With MACE-MPA-0 (machine-learned potential), we obtain for InPd4Sb3 (Imm2) a bulk modulus of 93 GPa.
Calculations on the neutral Fe vacancy in LiLa2FeO6 (R-3) (40-atom supercell) with DFT (PBEsol) (remark: not the ground state) yield a net spin moment of the cell of 14 μB and a largest spin moment on one atom of 2.212 μB.
Calculations on Zr3PtPd2Al3(10-10) surface (P-62m) (d_slab = 6.0 Å) with HSE06 hybrid DFT yield a calculated band gap of 0.00 eV.
Calculations on CsClF2 (R-3m) with r2SCAN meta-GGA yield a lattice constant a of 5.015 Å and a lattice constant c of 16.32 Å.